{"compound": "single Ge adatom supported on a WSe2 monolayer sheet", "method": "transition-state theory on r²SCAN+rVV10", "remark": "this method missed its lab check on barriers", "jump rate per path along the easiest diffusion direction at 25 °C [s⁻¹]": 270000, "jump rate per path along the easiest diffusion direction at 100 °C [s⁻¹]": 5.1e+06, "jump rate per path along the easiest diffusion direction at 250 °C [s⁻¹]": 1.4e+08, "jump rate per path along the easiest diffusion direction at 400 °C [s⁻¹]": 9.3e+08}